Calculated properties

post-perovskite Fe2O3 (Cmcm)
functional: r²SCAN+U
E_form: -1.53 eV per atom
measured: Fe2O3 (R-3c): formation enthalpy = -825.5 kJ/mol (298 K)

In5Na3F12 (Im-3)
functional: r²SCAN+rVV10
mean atomic volume: 15.4 Å³/atom

Zn2Ag3La (P6/mmm)
functional: r2SCAN
density ρ: 8.23 g/cm³
E_compound − E_competing phases: 33 meV atom⁻¹
atomisation energy per atom: 2.81 eV per atom
DOS at EF: 0.52 per eV per atom

Zr7N6H2 (R-3m)
functional: r2SCAN
Allen-Dynes logarithmic average frequency ωln calculated with the r2SCAN functional: 30.0 meV
defect-free London length λL: 43 nm
r2SCAN superconducting coherence length in the clean limit: 72 nm
relative width of the superconducting gap distribution on the Fermi surface (r2SCAN functional): 43 %
λep⟨(ħω)²⟩ with the r²SCAN functional: 1248 meV²

CoZrGe(101) surface (Pnma)
functional: r2SCAN
E_surf: 1.72 J/m²

SmRhBi (Pnma)
functional: r2SCAN
mean atomic volume: 23.1 Å³/atom

tetragonal BaO2
functional: rev-vdW-DF2
calculated energy band gap: 2.30 eV

UHg3O6 (R-3)
functional: r2SCAN
mean atomic volume: 16.7 Å³/atom

Ni2NaK3O4 (C2/m)
functional: r²SCAN+U
density ρ: 2.92 g/cm³
E_compound − E_competing phases: 42 meV atom⁻¹

TaMgN2 (R-3m)
functional: r2SCAN
magnetic moment per atom: 0.00 Bohr magnetons per atom

Hf2BiLaO7 (Cc)
functional: HSE06
calculated energy band gap: 4.98 eV

Sn2LaPbKTe5 (R3m), temperature: 600, bands: hse06, carriers: electrons, doping: 19
functional: phonons at Γ and the response to a field (r²SCAN+rVV10)
total (electronic + ionic) dielectric constant passed to AMSET: 40.7
effective polar phonon energy: 15 meV

LaCuSbO (P4/nmm), (114) surface
functional: r²SCAN+rVV10
work function φ: 3.72 eV

Ta2GeSi3 (P4mm)
functional: r2SCAN
density ρ: 9.64 g/cm³
E_compound − E_competing phases: 115 meV atom⁻¹
atomisation energy per atom: 5.94 eV per atom
DOS at EF: 0.26 per eV per atom

Mn3N (P6_322)
functional: r2SCAN
largest atom-resolved magnetic moment: 3.11 Bohr magnetons
saturation magnetization: 0.00 T
magnitude of the spin polarisation P at the Fermi energy: 0.00 %
lowest energy among non-FM spin configurations, referenced to FM: -100 meV per magnetic atom

Ni8Fe (I4/mmm)
functional: r2SCAN
modulus of rigidity (G): 108 GPa
modulus of elasticity: 279 GPa